GGA-PBEsol gives Al2AsP in R3m a frequency of the lowest Γ-point optical mode (negative values denote imaginary frequencies) of 85.50 1/cm.
PET-OMat-S+D3(BJ) (machine-learned potential) predicts that MoSeTe in R3m, No. 160 (-1.2% biaxial strain in the (0001) plane) has a frequency of the lowest Γ-point optical mode (negative values denote imaginary frequencies) of 139.6 1/cm.
LDA predicts that SnSc2Te4 in R-3m has a frequency of the lowest Γ-point optical mode (negative values denote imaginary frequencies) of 43.55 1/cm.
MACE-MPA-0 (machine-learned potential) gives InAlC in F$\bar{4}$3m, No. 216 a frequency of the lowest Γ-point optical mode (negative values denote imaginary frequencies) of -284.9 1/cm.
PET-OMAD-S+D3(BJ) (machine-learned potential) gives CaBe$_{2}$As$_{2}$ in P$\bar{3}$m1, No. 164 a frequency of the lowest Γ-point optical mode (negative values denote imaginary frequencies) of 97.36 1/cm.
LDA gives ordered PbZnTe$_{0.5}$Se$_{1.5}$ in Fmm2, No. 42 a frequency of the lowest Γ-point optical mode (negative values denote imaginary frequencies) of 30.58 1/cm.
GGA-PBE predicts that ordered AlSb$_{0.25}$P$_{0.75}$ in P$\bar{4}$3m, No. 215 has a frequency of the lowest Γ-point optical mode (negative values denote imaginary frequencies) of 101.5 1/cm.
r²SCAN predicts that CaHgOS in P6$_{3}$mc, No. 186 (+1.6% biaxial strain in the (0001) plane, other dimensions held) has a frequency of the lowest Γ-point optical mode (negative values denote imaginary frequencies) of 16.31 1/cm.
PET-OMat-S (machine-learned potential) predicts that Na$_{2}$NiO$_{6}$ in R$\bar{3}$, No. 148 (remark: doubtful: it relaxed to a cell whose proportions differ from the given one's by over 8%) has a frequency of the lowest Γ-point optical mode (negative values denote imaginary frequencies) of 63.37 1/cm.
GGA-PBEsol gives γ-CuBr in F-43m (+1% uniaxial strain along [111]) a frequency of the lowest Γ-point optical mode (negative values denote imaginary frequencies) of 145.4 1/cm.
PBE+D3(BJ) gives Tl2Ga2SSe3 in P3m1 a frequency of the lowest Γ-point optical mode (negative values denote imaginary frequencies) of 16.12 1/cm.
EAM (force field) predicts that Fe$_{2}$CoPtNi$_{8}$ in Amm2, No. 38 has a frequency of the lowest Γ-point optical mode (negative values denote imaginary frequencies) of 67.67 1/cm.
GGA-PBEsol predicts that PdSn in P6$_{3}$/mmc, No. 194 has a frequency of the lowest Γ-point optical mode (negative values denote imaginary frequencies) of 110.8 1/cm.
GGA-PBEsol predicts that YBiSbO$_{4}$Br in I4/mmm, No. 139 (+1.5% biaxial strain in the (001) plane) has a frequency of the lowest Γ-point optical mode (negative values denote imaginary frequencies) of 59.17 1/cm.
GGA-PBEsol predicts that HfSn$_{3}$O$_{8}$ in Pmmm, No. 47 (+4.5% biaxial strain in the (010) plane) has a frequency of the lowest Γ-point optical mode (negative values denote imaginary frequencies) of 56.36 1/cm.
GGA-PBEsol gives cubic zirconium(IV) oxide in Fm$\bar{3}$m, No. 225 a frequency of the lowest Γ-point optical mode (negative values denote imaginary frequencies) of 246.6 1/cm.